First-principles data

- HfTaSe4 (P2/m): DFT-PBEsol (remark: doubtful: it includes the strain energy of another functional's geometry) E_f -1.0 eV per atom